According to HSE06, K4CdAs2 [R-3m] has a calculated electronic band gap of 1.24 eV.
According to GW (G₀W₀@r2SCAN), cristobalite-type boron phosphate [I-4, #82] (start: r²SCAN) has a calculated electronic band gap of 11.25 eV.
According to r²SCAN, HfCuSi [Pnma, #62] has a formation enthalpy of -0.64 eV atom⁻¹.
According to GGA-PBE, CsRb2Ag3Bi2 [R-3m] has a formation enthalpy of -0.28 eV atom⁻¹.